First-principles data

Crystal  Case  Functional  Mo-Br distance (bond that the reaction breaks) [Å]  Mo-Br Mayer bond order (bond that the reaction breaks)  Mo-Si distance (bond that the reaction forms) [Å]  Mo-Si Mayer bond order (bond that the reaction forms)  Si-Br distance (bond that the reaction forms) [Å]  Si-Br Mayer bond order (bond that the reaction forms)
initial complex formed between MoBr4 and SiH2 in the gas phase en route to the insertion product Mo(SiH2Br)Br3  triplet  ωB97X-D3(BJ)  2.46  0.80  3.04  0.29  2.48  0.62